Computed values

crystal & symmetry & case & method & result \\
\hline
As3 Mn1 & Im-3, no. 204 & - & r2SCAN & net magnetic moment μ 0.00 μB per atom \\
C6 Nb1 Ti5 & C2/m, no. 12 & - & RPBE & ΔE_H (RPBE) -0.26 eV \\
Co3 Hf2 V1 & R-3m, no. 166 & - & r2SCAN & mean atomic volume 13.8 A^3/atom \\
Ca1 Hg1 O14 Ta3 Tl3 & R-3m, no. 166 & - & r2SCAN+rVV10 & density ρ 9.31 g/cm3; formation energy with respect to competing phases 20 meV per atom; cohesive energy 5.59 eV/atom \\
CeOs2 & Fd-3m & (211) surface & r2SCAN & specific surface energy 2.19 J/m^2 \\
H2 In1 La1 Ni1 & Amm2, no. 38 & (100) facet, non-spin-polarized & r2SCAN & specific surface energy 0.83 J/m^2 \\
Bi2 Ga2 Na1 Rh4 & P4/mmm, no. 123 & - & r2SCAN & computed band gap Eg 0.00 eV \\
Cr3H3SiCO6 & P-3, no. 147 & - & r2SCAN+U+rVV10 & shear modulus 30 GPa; Young's modulus 73 GPa \\